CuMn$_2$Ge$_2$ (space group P2/c, no. 13), arsenic atom occupying a germanium lattice site (As$_{\mathrm{Ge}}$) (6-fold site), 1 in 12; r²SCAN; D(E) averaged from about 0.4 eV below to about 0.4 eV above E$_F$: 0.449 states/eV per atom; DOS spin polarization near E$_F$: -4.95 %; total spin magnetic moment of the cell: 31.34 Bohr magnetons; max. atomic spin moment m$_s$: 3.172 Bohr magnetons
Ra2ZrSnO6 (space group Fm-3m), neutral Zr vacancy, 40-atom cell; mBEEF; total spin magnetic moment of the cell: 4 Bohr magnetons; max. atomic spin moment m$_s$: 0.316 Bohr magnetons
Cu$_2$GeS$_2$Se (space group Imm2, no. 44), (010)-oriented surface, 16.8 Å film; HISS; EA: 4.40 eV
Cs$_3$RbCd$_2$Pb$_2$ (space group Pm, no. 6), indium atom occupying a lead lattice site (In$_{\mathrm{Pb}}$) (site 2 of 2), 1 in 8; HSE; unit cell dimension a: 7.405 Å; lattice parameter b: 7.091 Å; unit-cell parameter c: 7.632 Å; average bond length at the dopant site (2 nearest neighbors): 2.852 Å; volume change per atom: 0.297 %
Ti2Ru3IrAl2 (space group P4/mmm); SCAN; D(E) averaged from about 0.4 eV below to about 0.4 eV above E$_F$: 0.313 states/eV per atom
L12 scandium trialuminide (space group Pm$\bar{3}$m, no. 221); DFT-LDA; D(E) averaged from about 0.4 eV below to about 0.4 eV above E$_F$: 0.331 states/eV per atom
HfAu$_6$In (space group C2/m, no. 12), neutral gold vacancy defect (Vac$_{\mathrm{Au}}$) (next to 8 Au, 1 Hf and 3 In), 32-atom cell; HSE; D(E) averaged from about 0.4 eV below to about 0.4 eV above E$_F$: 0.214 states/eV per atom
Ti$_4$ZnN$_3$ (space group P6$_3$/mmc, no. 194); r²SCAN+SOC; E$_{form}$: -1.56 eV per atom
Mg$_{10}$LaPd$_2$ (space group P$\bar{1}$, no. 2); AM05; D(E) averaged from about 0.4 eV below to about 0.4 eV above E$_F$: 0.514 states/eV per atom
Ba5TaN4F2 (space group Cm), S substituting for N (4-fold site), 1 in 12; vdW-DF2; D(E) averaged from about 0.4 eV below to about 0.4 eV above E$_F$: 0.250 states/eV per atom
MoPd$_2$Au$_2$ (space group P$\bar{3}$m1, no. 164), (10$\bar{1}$0)-oriented surface, 7.2 Å film; GGA-PBEsol; D(E) averaged from about 0.2 eV below to about 0.2 eV above E$_F$: 0.789 states/eV per atom
Zr3MnIn6 (space group Pm); HSE; total magnetic moment per atom: 0.39 μ_B/atom
Ba2GaAsP (space group Pmmn); r²SCAN; E$_{form}$: -1.05 eV per atom
MgNi$_5$ (space group Cmmm, no. 65), (010)-oriented surface, 10.7 Å film; HSE (remark: doubtful: the run may have ended in a false, metastable or unconverged electronic or spin state); vacuum work function: 3.92 eV
Mg$_2$ScCu (space group I4/mmm, no. 139); PET-OMat-S (machine-learned potential); bulk modulus: 53 GPa
ZrPd2In, (110) film, about 7 Å thick, with Pb for the outermost In; TASK; vacuum work function: 3.61 eV